crystal  case  functional  remark  harmonic wavenumber [cm-1]  anharmonic wavenumber (Morse estimate) [cm-1]  harmonic wavenumber with D in place of H [cm-1]
otherwise H-covered Si(111)  band of the Si-H stretch of SiH bonded to two Cl and Si (one mode per cell) at the reacting site after the step SiH2Cl2(g) → SiHCl2* + H* (at two neighbouring top atoms (bare Si and bare Si)), 1.2 nm² cell  r²SCAN+rVV10  the product may have lower forms  2221  2142  1598